Simulation summary

Q: What does LAK on r²SCAN geometries give for an O atom (bonded to 3 In and 1 Ga at 1.84 to 2.36 Å) in amorphous InGaO_x (In/Ga = 1/1) (pristine structure from quench run 2) (remark: such values missed their lab check; a learned potential made the glass)?
A: The NQCC C_Q for ¹⁷O is 2.56 MHz.

Q: What does LAK on r²SCAN geometries give for an In atom (neighbours O at 2.05, 2.06, 2.08 and 2.11 Å; nearest metal Zn at 3.10 Å; 3.49 Å from the defect) at interstitial H (charge +1; as a hydroxyl; nearest metals Zn at 2.5 Å, In at 2.7 Å, Zn at 2.8 Å, Ga at 3.0 Å and Zn at 3.0 Å) in amorphous In-Ga-Zn-O (In:Ga:Zn = 1:3:2) (remark: such values missed their lab check, which had only other elements; a learned potential made the glass)?
A: The ¹¹⁵In quadrupolar coupling constant C_Q is 289 MHz and the η_Q is 0.18.

Q: What does PBEsol + non-self-consistent spin-orbit coupling on rescaled r²SCAN geometries give for a self-supporting film (orientation (100), thickness 0.73 nm) of PtAl in #198 (slab of 6 atomic layers ending in Al/Pt on each side, both truncated 0.92 Å above the next Al/Pt plane, 300 K, current flow along the in-plane <100> axis of higher conductance) (remark: not checked against measurements)?
A: The ballistic electrical conductance per unit transverse length is 4.22 G₀/nm, the ballistic conductance per unit area is 0.447 ×10¹⁵ S/m², the area-normalized ballistic conductance relative to bulk is 2.26 and the ratio of electrical conductivity to that of the bulk for a common constant relaxation time is 2.12.

Task: estimate the DFT-HSE06 result for oxygen vacancy near the a-Al₂O₃/a-In₃GaZn₂O₈ interface (layer: amorphous Al₂O₃, distance from interface 2: 1.4 Å, bonded atoms: 3 Al, Fermi level: VBM of a-In₃GaZn₂O₈, reference: O₂ molecules) (remark: one site in one model; includes a wider rearrangement of the stack; not checked against measurements).
Answer: formation energy, charge state 0 5.98 eV

Task: estimate the LAK on r²SCAN geometries result for R3m InGaZnO₄ with 11.1% of the Ga atoms replaced by Ti (1.4×10²¹ cm⁻³) (ordered uncharged dopants in a crystal with separate gallium and zinc layers, r2SCAN-optimized lattice of the undoped material, spin-orbit effects ignored) (remark: not checked against measurements).
Answer: mean energy of the lowest Ti d level in the conduction band (above the valence band edge) 3.50 eV, bottom of the lowest Ti d level in the conduction band (above the valence band edge) 3.47 eV, top of the lowest Ti d level in the conduction band (above the valence band edge) 3.53 eV, filling of the lowest Ti d level in the conduction band 0.0 % and share on Ti of the lowest Ti d level in the conduction band 73 %

Q: What does DD-PBE0 give for substitutional hydrogen on an oxygen site (H_O) in amorphous InGaZnO₄ (electron chemical potential at the CBM, 47 sampled sites that can bind excess electrons) (remark: a learned potential made the glass; not checked against measurements)?
A: The site fraction with stable q = +1 is 94 % and the site fraction with stable q = -1 is 6 %.

Task: estimate the DFT-HSE06 result for Gaᵢ in GaP (lowest-energy configuration for each charge state) (remark: not checked against measurements).
Answer: change in charged-state formation energy at E_F = VBM, q = +3, hydrostatic ΔV/V = -1.5% 204 meV, change in charged-state formation energy at E_F = VBM, q = +3, hydrostatic ΔV/V = +1.5% -199 meV, change in defect formation energy at -2% biaxial strain in the (001) plane for charge state +3, with the Fermi level at the VBM 548 meV, change in defect formation energy at +2% biaxial strain in the (001) plane for charge state +3, with the Fermi level at the VBM 101 meV, strain-induced shift in formation energy for charge state q = +3 with E_F at the valence band maximum, uniaxial stress along [110], ε = -1% 255 meV and strain-induced shift in formation energy for charge state q = +3 with E_F at the valence band maximum, uniaxial stress along [110], ε = +1% 26 meV

Task: estimate the transition-state theory on r²SCAN+rVV10 result for the reaction Ti-O + H2O → Ti-OH + H-O of one molecule with one Ti-O bond in amorphous phase of TiO₂ (attack on Ti bonded to 5 O, cleaving one 1.82 Å bond to O that bridges 2 Ti at 146°, site chosen for low product energy) (remark: not checked against measurements; a learned potential made the glass; other bonds change too; the search is unsure in glasses with a metal; the attacked bond doesn't fully break; no tunnelling or back reaction).
Answer: log₁₀ of the elementary-step rate constant in s⁻¹ once the molecule has reached the bond, at 400 °C 10.5, log10 per-bond rate (s⁻¹, equilibrated with 1 bar of gas, 400 °C) -0.4, log₁₀ of the elementary-step rate constant in s⁻¹ once the molecule has reached the bond, at 900 °C 11.5 and log10 per-bond rate (s⁻¹, equilibrated with 1 bar of gas, 900 °C) 1.6